PBE0-D3(BJ) run on gaseous SeBr2 finished: Se-Br distance (centre to ligand) = 2.300 Å, intrinsic atomic orbital charge on the central Se = 0.22 e, Bader charge on the central Se = 0.37 e